First-principles data

GeLi₂S₄Sr(100) surface (I4̄2m, tetragonal), terminated by 2 S over Li₂SrGe | r2SCAN meta-GGA | out-of-plane displacement of outer sulfur atoms (positive away from the slab centre) 0.09 Å
Ag₂BaS₄Si(001) surface (I222, orthorhombic), terminated by Ag over 2 S | r2SCAN meta-GGA | out-of-plane displacement of outer silver atoms (positive away from the slab centre) -0.41 Å
Cl₅CoCs₃(100) surface (I4/mcm, tetragonal), terminated by Cs over 2 Cl | r2SCAN+U+rVV10 | out-of-plane displacement of outer cesium atoms (positive away from the slab centre) 0.03 Å
O₆SbSr₂Y(101̄) surface (P2₁/c, monoclinic), terminated by O over O and O | r2SCAN meta-GGA | out-of-plane displacement of outer oxygen atoms (positive away from the slab centre) -0.36 Å
rubidium hexachlorostannate(110) surface (Fm3̄m, cubic), terminated by 2 Cl over Rb₂SnCl₂ | r2SCAN+rVV10 | out-of-plane displacement of outer chlorine atoms (positive away from the slab centre) -0.05 Å
beta-molybdenum digermanide(001) surface (I4/mmm, tetragonal), terminated by Ge over Mo | r2SCAN meta-GGA | out-of-plane displacement of outer germanium atoms (positive away from the slab centre) -0.02 Å
Ba₄Ga₄Se₁₂Sn(001) surface (P4̄2₁c, tetragonal), terminated by 2 Se over 2 Se | r2SCAN+rVV10 | out-of-plane displacement of outer selenium atoms (positive away from the slab centre) -0.02 Å
palmierite-type barium orthovanadate(101̄1) surface, terminated by a half-occupied layer of Ba over Ba and O | r2SCAN meta-GGA | out-of-plane displacement of outer barium atoms (positive away from the slab centre) -0.51 Å
Ni₂SnTm₂(110) surface (P4/mbm, tetragonal), terminated by a half-occupied layer of Sn over Tm | r2SCAN meta-GGA | out-of-plane displacement of outer tin atoms (positive away from the slab centre) -0.11 Å
Ti3O3N2 (Cmcm), (110) surface, ending in 2 N over O | r2SCAN meta-GGA | out-of-plane displacement of outer nitrogen atoms (positive away from the slab centre) -0.03 Å
CeGe₂Rh₂(103) surface (I4/mmm, tetragonal), terminated by Rh over Ge | r2SCAN meta-GGA | out-of-plane displacement of outer rhodium atoms (positive away from the slab centre) -0.57 Å
CIr₂Sr₃(101) surface (C2/c, monoclinic), terminated by Sr over Ir | r2SCAN meta-GGA | out-of-plane displacement of outer strontium atoms (positive away from the slab centre) -0.96 Å
AlBaFGe(102) surface (P4/nmm, tetragonal), terminated by AlF over BaGe | r2SCAN meta-GGA | out-of-plane displacement of outer aluminum atoms (positive away from the slab centre) -0.29 Å | out-of-plane displacement of outer fluorine atoms (positive away from the slab centre) 0.02 Å
AuLi₂Sn₂(101) surface (I4₁/amd, tetragonal), terminated by Li over Au | r2SCAN meta-GGA | out-of-plane displacement of outer lithium atoms (positive away from the slab centre) -0.41 Å
AgLaMg₁₁(010) surface (C2/m, monoclinic), terminated by a half-occupied layer of Mg over 2 Mg and 2 Mg | r2SCAN meta-GGA | out-of-plane displacement of outer magnesium atoms (positive away from the slab centre) -0.54 Å
Zr4CN (Imma), (110) surface, ending in Zr4CN over Zr4CN | r2SCAN meta-GGA | out-of-plane displacement of outer carbon atoms (positive away from the slab centre) 0.08 Å | out-of-plane displacement of outer nitrogen atoms (positive away from the slab centre) 0.05 Å
B1 silver monofluoride(111) surface, terminated by a half-occupied layer of F over Ag | r2SCAN meta-GGA | out-of-plane displacement of outer fluorine atoms (positive away from the slab centre) -0.41 Å
ClCu₃S₃Te(112̄0) surface (R3m, rhombohedral), terminated by a half-occupied layer of S over Cu | r2SCAN meta-GGA | out-of-plane displacement of outer sulfur atoms (positive away from the slab centre) 0.18 Å
F₉Fe₂Sc(101̄0) surface (P3̄m1, trigonal), terminated by a half-occupied layer of F over FeF, 2 F and ScF | r2SCAN+U | out-of-plane displacement of outer fluorine atoms (positive away from the slab centre) 0.57 Å
La2ZnSnO6 (R-3), (11-20) surface, ending in 2 O over O | r2SCAN meta-GGA | out-of-plane displacement of outer oxygen atoms (positive away from the slab centre) -0.21 Å
AlCa₃Sb₃(100) surface (Pnma, orthorhombic), terminated by Sb over Ca | r2SCAN+rVV10 | out-of-plane displacement of outer antimony atoms (positive away from the slab centre) -0.01 Å
Cu4Si (I4/m), (121) surface, ending in Cu4Si over Cu4Si | r2SCAN meta-GGA | out-of-plane displacement of outer copper atoms (positive away from the slab centre) 0.00 Å | out-of-plane displacement of outer silicon atoms (positive away from the slab centre) 0.02 Å
Cu2HfIn (Fm-3m), (111) surface, ending in half a plane of In over Cu | r2SCAN meta-GGA | out-of-plane displacement of outer indium atoms (positive away from the slab centre) -0.21 Å
two-layer pseudowollastonite (CaSiO3) (C2/c), (110) surface, ending in half a plane of CaO2 over O, CaSiO, O, O, CaSi and 2 O | r2SCAN meta-GGA | out-of-plane displacement of outer oxygen atoms (positive away from the slab centre) -0.04 Å | out-of-plane displacement of outer calcium atoms (positive away from the slab centre) -0.22 Å